r2SCAN+rVV10 run on silicon(II) chloride (space group Pnma), Bi dopant on a Si site, 1 of 8 replaced finished: calculated energy gap between occupied and unoccupied states = 0.000 eV
rVV10 run on Ga6Se5Te (space group P3m1), Hg dopant on a Ga site (site 1 of 6), 1 of 18 replaced finished: calculated energy gap between occupied and unoccupied states = 0.000 eV
PBEsol+SOC run on ε-FeSi (space group P213), Ge substituting for Fe, 1 in 16 finished: calculated energy gap between occupied and unoccupied states = 0.000 eV
r2SCAN meta-GGA run on ZnSnSb2 (space group I-42d), Cu substituting for Sn, 1 in 8 finished: calculated energy gap between occupied and unoccupied states = 0.000 eV
HSE06 hybrid DFT run on Br2FeH4O2 (space group C2/m) finished: calculated energy gap between occupied and unoccupied states = 3.341 eV, largest single-site spin moment (m_max) = 3.554 μB
evGW@r2SCAN run on sodium orthotitanate (space group P-1), neutral missing O atom (site 3 of 4), 36-atom host supercell finished: calculated energy gap between occupied and unoccupied states = 3.668 eV
r2SCAN meta-GGA run on As2Ga7P4Sb (space group R3m), In dopant on a Ga site (site 3 of 7), 1 of 21 replaced finished: calculated energy gap between occupied and unoccupied states = 0.197 eV
DD-PBE0 run on ordered Ga0.25Al0.75N (space group P-4m2), neutral missing Al atom (site 2 of 2), 32-atom host supercell finished: calculated energy gap between occupied and unoccupied states = 1.954 eV, net μ_spin per cell = 1 μB, largest single-site spin moment (m_max) = 0.391 μB
r2SCAN+D3(BJ)-ATM run on As4GaIn5P2 (space group P3m1) finished: calculated energy gap between occupied and unoccupied states = 0.121 eV
HSE06 hybrid DFT run on Ge4Se2Sn3Te5 (space group Cm), Ga dopant on a Sn site (site 2 of 3), 1 of 9 replaced finished: calculated energy gap between occupied and unoccupied states = 0.000 eV
TM run on CrMnO8Sb2 (space group Cmmm), neutral Mn antisite on the Sb site, 24-atom host supercell (remark: not the ground state) finished: calculated energy gap between occupied and unoccupied states = 0.000 eV
r2SCANh run on Fe2MgO8P2 (space group P1), neutral native Mg interstitial, 26-atom host supercell finished: calculated energy gap between occupied and unoccupied states = 1.248 eV, net μ_spin per cell = 14 μB, largest single-site spin moment (m_max) = 3.679 μB
HSE06 hybrid DFT run on O4SbSc (space group I41md), neutral missing Sc atom, 24-atom host supercell finished: calculated energy gap between occupied and unoccupied states = 0.686 eV, net μ_spin per cell = 3 μB, largest single-site spin moment (m_max) = 0.707 μB
LAK run on InGa3Te3Se (space group P3m1), Ge substituting for Ga (site 1 of 3), 1 in 12 finished: calculated energy gap between occupied and unoccupied states = 0.000 eV
DFT-LDA run on AgCd2GaS2Se2 (space group Pm) finished: calculated energy gap between occupied and unoccupied states = 0.000 eV
DFT (PBEsol) run on AlN7Sc6 (space group R-3) finished: calculated energy gap between occupied and unoccupied states = 0.085 eV